Computed values

- α-tin in #227, uniaxial strain ε = +0.8% along [001]: DFT-PBE density of states within about 0.2 eV of the Fermi level 0.088 states/eV per atom, energy relative to the unstrained cell 0.244 meV/atom, uniaxial stress, positive in tension 0.279 GPa
- TiBiSc2O6 in #155, pressure: 2 GPa: DFT (r2SCAN) (remark: doubtful) density of states within about 0.2 eV of the Fermi level 0.152 states/eV per atom, spin polarisation near the Fermi level 94.80 %
- hcp copper in #194, under biaxial strain of -1.2% in the (11-20) plane: DFT-PBEsol density of states within about 0.2 eV of the Fermi level 0.319 states/eV per atom, mean Fermi velocity 9.669 10⁵ m/s, energy relative to the unstrained cell 2.991 meV/atom, mean in-plane stress, positive in tension -3.166 GPa
- TiMo in #221: LAK density of states within about 0.2 eV of the Fermi level 1.720 states/eV per atom, mean Fermi velocity 4.345 10⁵ m/s
- Ni2GeSi in #31, uniaxial strain ε = +1.5% along [001]: DFT-PBE density of states within about 0.2 eV of the Fermi level 0.307 states/eV per atom
- ReSTe in #186: vdW-DF density of states within about 0.2 eV of the Fermi level 1.074 states/eV per atom, shear modulus (Hill average) 9.83 GPa, Young's modulus (Hill average) 25.72 GPa, elastic constant C11 53.07 GPa, elastic constant C12 14.79 GPa, elastic constant C13 13.28 GPa
- TiPdSi2 in Pmn21, +1% uniaxial strain along [100]: DFT-PBEsol density of states within about 0.2 eV of the Fermi level 0.439 states/eV per atom
- Li7Mg in P-6m2, +2.4% biaxial strain in the (0001) plane: DFT (r2SCAN) density of states within about 0.2 eV of the Fermi level 0.458 states/eV per atom
- PdNiSi2 in #11, under biaxial strain of -0.75% in the (001) plane: DFT-PBE density of states within about 0.2 eV of the Fermi level 0.343 states/eV per atom, energy relative to the unstrained cell 1.254 meV/atom, mean in-plane stress, positive in tension -1.828 GPa
- HfPbTe2Se2, nanosheet, with the lattice vectors of HfSnTe2Se2: revPBE (remark: doubtful) density of states within about 0.2 eV of the Fermi level 0.427 states/eV per atom
- PdCo2 in #164: DFT (r2SCAN) density of states within about 0.2 eV of the Fermi level 0.814 states/eV per atom, mean Fermi velocity 3.830 10⁵ m/s, spin polarisation near the Fermi level -65.30 %, largest spin moment on one atom 2.062 μB
- FePdPtNi in #47: DFT-PBEsol density of states within about 0.2 eV of the Fermi level 0.856 states/eV per atom, mean Fermi velocity 3.145 10⁵ m/s, spin polarisation near the Fermi level -54.09 %, largest spin moment on one atom 3.092 μB